Li₂PdIn (space group F4̄3m, no. 216) by RPBE + Boltzmann transport with electron-phonon scattering (remark: the same calculation in r2SCAN missed its lab check) → resistivity due to electron-phonon scattering at 295 K 9.57 μΩ cm, EMFP at 295 K (ρλ product / phonon-limited resistivity) 9.90 nm
tetragonal YC₂ by RPBE + Boltzmann transport with electron-phonon scattering (remark: the same calculation in r2SCAN missed its lab check) → phonon-limited electrical resistivity along a at 295 K 21.7 μΩ cm, electron-phonon resistivity at 295 K along [001] 11.6 μΩ cm, 295 K lattice-scattering resistivity ρph (harmonic mean over the three principal axes) 16.8 μΩ cm, EMFP at 295 K (ρλ product / phonon-limited resistivity) 6.25 nm
hcp Pb by r2SCAN + Boltzmann transport with electron-phonon scattering (remark: the phonons aren't converged) → phonon-limited electrical resistivity along a at 295 K 27.6 μΩ cm, electron-phonon resistivity at 295 K along [001] 24.9 μΩ cm, 295 K lattice-scattering resistivity ρph (harmonic mean over the three principal axes) 26.6 μΩ cm, EMFP at 295 K (ρλ product / phonon-limited resistivity) 3.22 nm
AlB2-type VB2 (space group P6/mmm) by PBEsol + Boltzmann transport (remark: the same calculation in r2SCAN missed its lab check) → phonon-limited electrical resistivity along a at 295 K 8.00 μΩ cm, electron-phonon resistivity at 295 K along [001] 6.01 μΩ cm, ρph,avg at 295 K (average over directions) 7.21 μΩ cm
Pd2Si (space group P-62m) by RPBE + Boltzmann transport (remark: the same calculation in r2SCAN missed its lab check; the phonons aren't converged) → phonon-limited electrical resistivity along a at 295 K 27.1 μΩ cm, electron-phonon resistivity at 295 K along [001] 19.9 μΩ cm, ρph,avg at 295 K (average over directions) 24.2 μΩ cm
TiRh₃ (space group Pm3̄m, no. 221) by RPBE + Boltzmann transport with electron-phonon scattering (remark: the same calculation in r2SCAN missed its lab check) → resistivity due to electron-phonon scattering at 295 K 13.8 μΩ cm, EMFP at 295 K (ρλ product / phonon-limited resistivity) 5.17 nm
delta-YH₂ (space group Fm3̄m, no. 225) by RPBE + Boltzmann transport with electron-phonon scattering (remark: the same calculation in r2SCAN missed its lab check) → resistivity due to electron-phonon scattering at 295 K 15.2 μΩ cm, EMFP at 295 K (ρλ product / phonon-limited resistivity) 10.1 nm
RhHg2 (space group P4/mmm) by PBEsol + Boltzmann transport with electron-phonon scattering (remark: the same calculation in r2SCAN missed its lab check; may not be converged) → phonon-limited electrical resistivity along a at 295 K 4.10 μΩ cm, electron-phonon resistivity at 295 K along [001] 7.21 μΩ cm, 295 K lattice-scattering resistivity ρph (harmonic mean over the three principal axes) 4.79 μΩ cm, EMFP at 295 K (ρλ product / phonon-limited resistivity) 29.9 nm
CrB-type NbB by RPBE + Boltzmann transport (remark: the same calculation in r2SCAN missed its lab check) → phonon-limited electrical resistivity along a at 295 K 13.1 μΩ cm, b-axis phonon-limited resistivity at 295 K 9.15 μΩ cm, electron-phonon resistivity at 295 K along [001] 8.56 μΩ cm, ρph,avg at 295 K (average over directions) 9.91 μΩ cm
NiZnSb (space group F-43m) by r2SCAN with spin–orbit coupling + Boltzmann transport (remark: the same calculation in r2SCAN missed its lab check) → resistivity due to electron-phonon scattering at 295 K 8.01 μΩ cm, resistivity due to electron-phonon scattering at 373 K 10.3 μΩ cm, resistivity due to electron-phonon scattering at 673 K 18.9 μΩ cm
ε1-Cu₃Ge (space group Pmmn, no. 59), with lattice parameters ordered a < b by r2SCAN + Boltzmann transport (remark: this method missed its lab check) → phonon-limited electrical resistivity along a at 295 K 6.16 μΩ cm, b-axis phonon-limited resistivity at 295 K 7.48 μΩ cm, electron-phonon resistivity at 295 K along [001] 9.19 μΩ cm, ρph,avg at 295 K (average over directions) 7.41 μΩ cm
WPt₂ (space group Immm, no. 71), lattice parameters a < b < c by RPBE + Boltzmann transport with electron-phonon scattering (remark: the same calculation in r2SCAN missed its lab check) → phonon-limited electrical resistivity along a at 295 K 9.88 μΩ cm, b-axis phonon-limited resistivity at 295 K 21.0 μΩ cm, electron-phonon resistivity at 295 K along [001] 38.8 μΩ cm, 295 K lattice-scattering resistivity ρph (harmonic mean over the three principal axes) 17.2 μΩ cm, EMFP at 295 K (ρλ product / phonon-limited resistivity) 5.25 nm
Sm-type Li by r2SCAN + Boltzmann transport → phonon-limited electrical resistivity along a at 295 K 9.33 μΩ cm, electron-phonon resistivity at 295 K along [001] 8.80 μΩ cm, ρph,avg at 295 K (average over directions) 9.15 μΩ cm
H-phase Ti₂AlN by RPBE + Boltzmann transport (remark: the same calculation in r2SCAN missed its lab check) → phonon-limited electrical resistivity along a at 295 K 18.2 μΩ cm, electron-phonon resistivity at 295 K along [001] 25.3 μΩ cm, ρph,avg at 295 K (average over directions) 20.1 μΩ cm
RuSb (space group Pnma, no. 62) by r2SCAN + Boltzmann transport (remark: this method missed its lab check; the mean free path is too short for Boltzmann transport to be reliable) → phonon-limited electrical resistivity along a at 295 K 99.1 μΩ cm, b-axis phonon-limited resistivity at 295 K 35.4 μΩ cm, electron-phonon resistivity at 295 K along [001] 70.7 μΩ cm, ρph,avg at 295 K (average over directions) 57.2 μΩ cm
Pt₂CdZn (space group P4/mmm, no. 123) by r2SCAN + Boltzmann transport (remark: this method missed its lab check) → phonon-limited electrical resistivity along a at 295 K 3.85 μΩ cm, electron-phonon resistivity at 295 K along [001] 2.70 μΩ cm, ρph,avg at 295 K (average over directions) 3.37 μΩ cm
Ba (space group Im-3m) by PBEsol + Boltzmann transport with electron-phonon scattering (remark: the structure isn't fully relaxed) → resistivity due to electron-phonon scattering at 295 K 30.0 μΩ cm, EMFP at 295 K (ρλ product / phonon-limited resistivity) 7.53 nm
silver subfluoride (Ag₂F) (space group P3̄m1, no. 164) by r2SCAN + Boltzmann transport with electron-phonon scattering (remark: this method missed its lab check) → phonon-limited electrical resistivity along a at 295 K 10.7 μΩ cm, electron-phonon resistivity at 295 K along [001] 76.5 μΩ cm, 295 K lattice-scattering resistivity ρph (harmonic mean over the three principal axes) 15.0 μΩ cm, EMFP at 295 K (ρλ product / phonon-limited resistivity) 15.0 nm
L12-ordered CuAu₃ by PBEsol + Boltzmann transport with electron-phonon scattering (remark: the same calculation in r2SCAN missed its lab check) → resistivity due to electron-phonon scattering at 295 K 4.85 μΩ cm, EMFP at 295 K (ρλ product / phonon-limited resistivity) 22.5 nm
NiAs-type PtPb by PBEsol + Boltzmann transport (remark: the same calculation in r2SCAN missed its lab check) → phonon-limited electrical resistivity along a at 295 K 13.1 μΩ cm, electron-phonon resistivity at 295 K along [001] 27.6 μΩ cm, ρph,avg at 295 K (average over directions) 15.8 μΩ cm
L12 ScPd₃ (space group Pm3̄m, no. 221) by RPBE + Boltzmann transport (remark: the same calculation in r2SCAN missed its lab check) → resistivity due to electron-phonon scattering at 295 K 12.5 μΩ cm, resistivity due to electron-phonon scattering at 373 K 15.6 μΩ cm, resistivity due to electron-phonon scattering at 673 K 25.6 μΩ cm
D022 HfGa₃ by RPBE + Boltzmann transport with electron-phonon scattering (remark: the same calculation in r2SCAN missed its lab check) → phonon-limited electrical resistivity along a at 295 K 12.3 μΩ cm, electron-phonon resistivity at 295 K along [001] 13.9 μΩ cm, 295 K lattice-scattering resistivity ρph (harmonic mean over the three principal axes) 12.8 μΩ cm, EMFP at 295 K (ρλ product / phonon-limited resistivity) 11.9 nm
MgAlSi (space group Pnma, no. 62) by PBEsol + Boltzmann transport (remark: the same calculation in r2SCAN missed its lab check) → phonon-limited electrical resistivity along a at 295 K 28.4 μΩ cm, b-axis phonon-limited resistivity at 295 K 7.38 μΩ cm, electron-phonon resistivity at 295 K along [001] 9.88 μΩ cm, ρph,avg at 295 K (average over directions) 11.0 μΩ cm
Cu3Au-type Pt₃In by RPBE + Boltzmann transport with electron-phonon scattering (remark: the same calculation in r2SCAN missed its lab check) → resistivity due to electron-phonon scattering at 295 K 24.5 μΩ cm, EMFP at 295 K (ρλ product / phonon-limited resistivity) 4.06 nm
Heusler Cu₂TiAl by RPBE + Boltzmann transport (remark: the same calculation in r2SCAN missed its lab check) → resistivity due to electron-phonon scattering at 295 K 16.9 μΩ cm, resistivity due to electron-phonon scattering at 373 K 21.7 μΩ cm, resistivity due to electron-phonon scattering at 673 K 39.7 μΩ cm
PdAl₂ (space group Fm3̄m, no. 225) by r2SCAN with spin–orbit coupling + Boltzmann transport (remark: the same calculation in r2SCAN missed its lab check) → resistivity due to electron-phonon scattering at 295 K 6.38 μΩ cm, resistivity due to electron-phonon scattering at 373 K 8.28 μΩ cm, resistivity due to electron-phonon scattering at 673 K 15.4 μΩ cm
LiMgPdSn (space group F4̄3m, no. 216) by RPBE + Boltzmann transport with electron-phonon scattering (remark: the same calculation in r2SCAN missed its lab check) → resistivity due to electron-phonon scattering at 295 K 9.74 μΩ cm, EMFP at 295 K (ρλ product / phonon-limited resistivity) 12.7 nm
C15 ZrMo2 (space group Fd-3m) by r2SCAN + Boltzmann transport with electron-phonon scattering (remark: this method missed its lab check) → resistivity due to electron-phonon scattering at 295 K 12.9 μΩ cm, EMFP at 295 K (ρλ product / phonon-limited resistivity) 9.34 nm
rock-salt TiC by r2SCAN + Boltzmann transport with electron-phonon scattering (remark: this method missed its lab check) → resistivity due to electron-phonon scattering at 295 K 11.5 μΩ cm, EMFP at 295 K (ρλ product / phonon-limited resistivity) 20.3 nm
LiPtAl₂ (space group Fm3̄m, no. 225) by r2SCAN + Boltzmann transport with electron-phonon scattering (remark: this method missed its lab check) → resistivity due to electron-phonon scattering at 295 K 6.25 μΩ cm, EMFP at 295 K (ρλ product / phonon-limited resistivity) 17.2 nm
delta-NbH₂ by PBEsol + Boltzmann transport with electron-phonon scattering (remark: the same calculation in r2SCAN missed its lab check) → resistivity due to electron-phonon scattering at 295 K 10.8 μΩ cm, EMFP at 295 K (ρλ product / phonon-limited resistivity) 7.45 nm
CsCl-type YCd by RPBE + Boltzmann transport with electron-phonon scattering (remark: the same calculation in r2SCAN missed its lab check) → resistivity due to electron-phonon scattering at 295 K 31.2 μΩ cm, EMFP at 295 K (ρλ product / phonon-limited resistivity) 4.15 nm